Simulation summary

Compound & Symmetry & Case & Functional & Remark & Formation enthalpy [eV] \\
\hline
In$_6$AlP$_2$As$_5$ & Cm & neutral Al on the P site ($\mathrm{Al_{P}}$) (next to 4 In), 42-atom simulation cell, with respect to the elemental phases & HSE & doubtful: the cell isn't fully relaxed & 3.0 \\
HfNi$_6$Sn & P4/mmm & neutral Sn on the Hf site ($\mathrm{Sn_{Hf}}$), 32-atom simulation cell, with respect to the elemental phases & r²SCAN & - & 1.6 \\
Zr3Ta2Ti3Si8 & Pm & neutral Ti vacancy (site 3 of 3), 32-atom cell, from the pure elements & GGA-PBEsol & - & 2.9 \\
Ti3CuZn2 & P4/mmm & neutral H interstitial, 24-atom cell, from the pure elements & DFT-LDA & doubtful: it includes the strain energy of another functional's geometry & -0.8 \\
RhNiCu$_2$Al$_4$ & Amm2 & neutral vacancy on the Al sublattice ($\mathrm{V_{Al}}$) (site 2 of 2), 32-atom simulation cell, with respect to the elemental phases & GGA-PBEsol & - & 2.0 \\
TaW$_2$Mo & Fm$\bar{3}$m & neutral vacancy on the W sublattice ($\mathrm{V_{W}}$), 32-atom simulation cell, with respect to the elemental phases & r²SCAN & - & 3.7 \\
YAuO$_2$ & P6$_3$/mmc & neutral vacancy on the Y sublattice ($\mathrm{V_{Y}}$), 32-atom simulation cell, with respect to the elemental phases & SevenNet-0+D3(BJ) (machine-learned potential) & - & 10.3 \\
V$_5$B$_2$C & I4/mcm & neutral C on the B site ($\mathrm{C_{B}}$), 32-atom simulation cell, with respect to the elemental phases & r²SCAN & - & 0.1 \\
Mg$_2$Sc$_2$Au$_3$Zn & P$\bar{4}$m2 & neutral vacancy on the Au sublattice ($\mathrm{V_{Au}}$) (site 3 of 3), 32-atom simulation cell, with respect to the elemental phases & GGA-PBEsol & - & 2.1 \\
In$_2$Ga$_3$Al$_3$P$_8$ & Pm & neutral Ga on the In site ($\mathrm{Ga_{In}}$) (site 1 of 2), 32-atom simulation cell, with respect to the elemental phases & PET-OMAD-S (machine-learned potential) & - & -0.4 \\
Ta$_2$Nb$_4$C$_3$N$_3$ & P$\bar{3}$m1 & neutral interstitial C ($\mathrm{C_{i}}$), 48-atom simulation cell, with respect to the elemental phases & GGA-PBEsol & - & 4.5 \\
TiSi$_3$O$_8$ & C2 & neutral interstitial Si ($\mathrm{Si_{i}}$), 24-atom simulation cell, with respect to the elemental phases & optB88-vdW & doubtful: it includes the strain energy of another functional's geometry & 2.6 \\
Li$_2$SrAsH & Cmcm & neutral interstitial Li ($\mathrm{Li_{i}}$), 40-atom simulation cell, with respect to the elemental phases & SCAN & doubtful: it includes the strain energy of another functional's geometry & 2.0 \\
LaRhC2 & P41 & neutral Rh interstitial, 32-atom cell, from the pure elements & SCAN+rVV10 & doubtful: it includes the strain energy of another functional's geometry & 1.6 \\
Sr$_3$GeSe$_4$ & Pmn2$_1$ & neutral vacancy on the Sr sublattice ($\mathrm{V_{Sr}}$) (site 1 of 2), 32-atom simulation cell, with respect to the elemental phases & HSE & - & 4.7 \\
ZrTi$_4$NbN$_6$ & P3m1 & neutral vacancy on the Nb sublattice ($\mathrm{V_{Nb}}$), 48-atom simulation cell, with respect to the elemental phases & GAM & doubtful: it includes the strain energy of another functional's geometry & 0.4 \\